Simulation summary

At the MACE-MPA-0 (machine-learned potential) level, Zr$_5$Sb (space group Cmmm, #65) (remark: doubtful: it relaxed to a cell whose proportions differ from the given one's by over 8%) shows a shear modulus (Hill average) of 25.30 GPa, a Young's modulus (Hill average) of 68.66 GPa, a Poisson's ratio (Hill average) of 0.357, a longitudinal speed of sound in a polycrystal of 4.001 km/s, a transverse speed of sound in a polycrystal of 1.887 km/s and an elastic Debye temperature of 223.9 K.